Calculated properties

formula  space group  method  specific surface energy [J m⁻²]
LaAgHf2N4 (01-12)  P-3m1, No. 164  r2SCAN meta-GGA  1.00
CaAgI3 (10-2)  C2/m, No. 12  r2SCAN meta-GGA  0.09
LiCo2Ga3 (01-12)  P-3m1, No. 164  r2SCAN meta-GGA  1.18
LiPdAg6 (331)  Fm-3m, No. 225  r2SCAN meta-GGA  1.07